crystal, system, theory, result
second transition state in the aqueous cleavage of the Si-O bond of SiF3-OAl(OH)3⁻ (a cluster model of a silicate of Al) by water (helped by H3PO4), "3 further explicit waters, etchant at 1 mol/L, associative path; at this point: 2 H transfers", B3LYP-D4/C-PCM, Si-O distance (bond to the leaving group) 1.666 Å; magnitude of the imaginary frequency 510 cm-1
first reaction intermediate formed when H3PO4 breaks the Si-O bond of Si(OH)3-OSi(OH)2F (a model cluster for SiO2) in water, "3 further explicit waters, etchant at 1 mol/L, associative path; at this point: adduct", B3LYP-D4/C-PCM, Si-O distance (bond to the leaving group) 1.644 Å
second transition state in the aqueous cleavage of the Si-O bond of Si(CH3)2(OH)-OSi(OH)3 (a cluster model of a low-k organosilicate) by H3PO4 with H3O⁺, "3 further explicit waters, etchant at 1 mol/L, its parts already together, associative path; at this point: Si-O breaks and 2 H transfers", B3LYP-D4/C-PCM, Si-O distance (bond to the leaving group) 1.912 Å; magnitude of the imaginary frequency 537 cm-1
the third transition state in the aqueous cleavage of the Si-O bond of Si(CH3)(OH)2-OSi(OH)3 (a cluster model of a low-k organosilicate) by HF2⁻ with NH4⁺, "3 further explicit waters, etchant at 1 mol/L, its parts already together, associative path; at this point: H transfer", B3LYP-D4/C-PCM, Si-O distance (bond to the leaving group) 1.897 Å; magnitude of the imaginary frequency 651 cm-1
the third transition state in the aqueous cleavage of the Si-O bond of Si(OH)2F-OSiH3 (a cluster model of SiO2) by H3PO4, "6 further explicit waters, etchant at 1 mol/L, associative path; at this point: Si-O breaks", B3LYP-D4/C-PCM, Si-O distance (bond to the leaving group) 2.312 Å; magnitude of the imaginary frequency 131 cm-1
the fourth intermediate in the aqueous cleavage of the Si-O bond of SiF3-OSiH3 (a cluster model of SiO2) by H3PO4, "1 further explicit water, etchant at 1 mol/L, associative path; at this point: adduct", B3LYP-D4/C-PCM, Si-O distance (bond to the leaving group) 1.934 Å
second transition state of water attack on the SiO2 model cluster SiF3-OSiH3 in aqueous solution (Si–O cleavage pathway), "1 further explicit water, in pure water, associative path; at this point: 2 H transfers", B3LYP-D4/C-PCM, Si-O distance (bond to the leaving group) 1.731 Å; magnitude of the imaginary frequency 129 cm-1
aqueous Si–O cleavage intermediate of SiF3-OSi(OH)3 (cluster model for SiO2) with HF as the attacking reagent, "no further explicit waters, etchant at 1 mol/L, associative path; at this point: adduct", B3LYP-D4/C-PCM, Si-O distance (bond to the leaving group) 1.972 Å
"third intermediate (INT3) in the aqueous cleavage of the Si-O bond of Si(OH)F2-OSi(OH)3, a cluster model of SiO2, by the H2F3⁻ anion", "3 further explicit waters, etchant at 1 mol/L, associative path; at this point: adduct", B3LYP-D4/C-PCM, Si-O distance (bond to the leaving group) 1.723 Å
second intermediate in the aqueous cleavage of the Si-O bond of Si(C6H5)(OH)2-OSiH3 (a cluster model of a low-k film or a silane's monolayer) by HF with H3O⁺, "3 further explicit waters, etchant at 1 mol/L, its parts already together, associative path; at this point: adduct", B3LYP-D4/C-PCM, Si-O distance (bond to the leaving group) 1.915 Å; Si-F distance (new bond) 1.686 Å; angle between the new bond and the bond to the leaving group 172 degrees
the first transition state in the aqueous cleavage of the Si-O bond of SiH(CH3)2-OSiH3 (a cluster model of a silylated oxide or low-k film) by HF, "3 further explicit waters, etchant at 1 mol/L, associative path; at this point: Si-F forms and 2 H transfers", B3LYP-D4/C-PCM, Si-O distance (bond to the leaving group) 1.810 Å; magnitude of the imaginary frequency 495 cm-1; Si-F distance (forming bond) 1.996 Å; angle between the forming bond and the bond to the leaving group 168 degrees
third TS in the Si-O bond-breaking reaction between H2F3⁻(aq) and the SiO2 model cluster SiF3-OSiH3, "3 further explicit waters, etchant at 1 mol/L, associative path; at this point: Si-O breaks", B3LYP-D4/C-PCM, Si-O distance (bond to the leaving group) 3.066 Å; magnitude of the imaginary frequency 53 cm-1